First-principles data

Calculations on a defect pair of fluorine at the oxygen position and the yttrium vacancy in cubic yttrium sesquioxide (charge -2, on the Y site with 6 O at 2.28 Å, atom: Y with 5 O at 2.12 to 2.36 Å and 1 F at 2.40 Å, 2.4 Å from the defect) with HSE06 ΔSCF on r2SCAN geometries (remark: such values missed their lab check, which had only other elements) yield a core-level Y 3d binding-energy shift (relative to the same site in the perfect crystal) of -0.44 eV and a core-level Y 3d binding-energy shift (relative to the mean over Y's sites in the perfect crystal) of -0.46 eV.